Computed values

- tetragonal IrNiSb in P4/nmm: PBEsol (remark: doubtful: the cell is unstable against strain in DFT) elastic constant C11 245.9 GPa, elastic constant C12 175.3 GPa, elastic constant C13 173.9 GPa, elastic constant C33 299.0 GPa, elastic constant C44 -27.46 GPa
- Ag2CdSiS4 in Pmn21, +0.8% biaxial strain in the (010) plane: r2SCAN+D4 energy relative to the unstrained cell 0.605 meV/atom, mean in-plane stress, positive in tension 0.557 GPa
- trigonal PtZn2 in P-3m1: r2SCAN lowest optical phonon at the zone centre (negative if imaginary) 83.69 cm⁻¹
- tetragonal Al3P2Sb in I-4m2, uniaxial strain ∥ [001]: -1%: r2SCAN energy relative to the unstrained cell 0.558 meV/atom, uniaxial stress, positive in tension -0.762 GPa
- rhombohedral Ba3Lu4O9 in R3, +1.5% shear, axes [1-100] and [0001]: r2SCAN lowest optical phonon at the zone centre (negative if imaginary) 34.10 cm⁻¹, mean electronic relative permittivity 4.011, long-wavelength refractive index (mean over directions) 2.003
- orthorhombic LiGaSeS in I2_12_12_1, (001) biaxial strain, ε = -0.75%: r2SCAN static dielectric constant 8
- LiTaS3 in R3c: r2SCAN+D3(BJ)-ATM (remark: doubtful) mean electronic relative permittivity 12.31, long-wavelength refractive index (mean over directions) 3.508
- tetragonal Ni8Sn in I4/mmm, (001) biaxial strain, ε = -3%: HSE03 calculated band gap 0.0 eV
- monoclinic SrGa in C2/m: PET-OMAD-S (machine-learned potential) highest zone-centre vibration of the computed cell 238.7 cm⁻¹
- triclinic TiNbNi8Ga2 in P-1: BEEF-vdW volume 12 Å³/atom
- SrAl4S7 in C2/c, -1% uniaxial strain along [010]: PBEsol volume 24 Å³/atom
- monoclinic Ag2HgSiS3Te in Cm: MACE-MPA-0 (machine-learned potential) volume 25 Å³/atom
- tetragonal BaPb2MgO in P4/mmm: PBEsol volume 26 Å³/atom
- HfCoZnIn in Imm2: PBEsol calculated band gap 0.0 eV
- tetragonal Nb4Rh in I4/m: PET-OMat-S (machine-learned potential) lowest optical phonon at the zone centre (negative if imaginary) 116.7 cm⁻¹
- trigonal InAlWO6 in P-31c: HISS calculated smallest direct gap 5.093 eV
- trigonal InGaAlN3 in P3m1: PBEsol calculated band gap 0.8 eV
- hexagonal La2CuNiSb2 in P-6m2: r2SCAN density of states within about 0.2 eV of the Fermi level 0.773 states/eV per atom, Drude plasma energy (mean over directions) 2.246 eV, Drude plasma energy (in the basal plane) 2.557 eV, Drude plasma energy (along c) 1.434 eV, resistivity times mean free path, ρλ (mean over directions) 22.75 10⁻¹⁶ Ω m², resistivity times mean free path, ρλ (in the basal plane) 18.22 10⁻¹⁶ Ω m²
- orthorhombic Al3P2As in Imm2, at a pressure of 3 GPa: r2SCAN (remark: without LO-TO splitting) highest zone-center phonon 457 cm-1
- triclinic Ti3Se3S2Te in P1: r2SCAN+rVV10 density of states within about 0.2 eV of the Fermi level 0.228 states/eV per atom
- Pd9InSb2 in P-3m1: MACE-MPA-0 (machine-learned potential) (remark: without LO-TO splitting) highest zone-center phonon 184 cm-1
- tetragonal CaHfP in P4/nmm: PBEsol resistivity at 300 K 22 μΩ cm
- YSH in P-6m2, -1.6% biaxial strain in the (11-20) plane: r2SCAN energy relative to the unstrained cell 5.843 meV/atom, mean in-plane stress, positive in tension -3.819 GPa
- monoclinic RbNa2SbSeS3 in Cm: r2SCAN+SOC volume 29 Å³/atom
- orthorhombic ordered GaAs0.5Sb0.5 in Pmm2: PBEsol elastic Debye temperature 285.7 K
- Li2RhO2F in P-3m1: PBEsol elastic constant C33 145.6 GPa, elastic constant C44 38.31 GPa, Poisson's ratio (Hill average) 0.305, longitudinal speed of sound in a polycrystal 5.719 km/s, transverse speed of sound in a polycrystal 3.031 km/s, elastic Debye temperature 483.3 K
- trigonal InAl5As3Bi3 in P3m1: PBEsol formation energy -0.1 eV/atom
- rhombohedral ordered Mg0.4Hg0.2Zn0.4Te in R3m, at a pressure of 0.5 GPa: MN12-SX calculated smallest direct gap 1.439 eV
- tetragonal LiCu2VS4 in P-42m: HLE16 (remark: doubtful) hole mass (harmonic mean over directions) 1.131 m_e
- trigonal Hf3Zn2Ga in P-3m1: r2SCAN+SOC density of states within about 0.2 eV of the Fermi level 0.602 states/eV per atom
- trigonal Y3AsTe2 in P-3m1: LDA volume 26 Å³/atom
- tetragonal ordered In0.25Ga0.5Al0.25As in I-4: LDA formation energy -0.3 eV/atom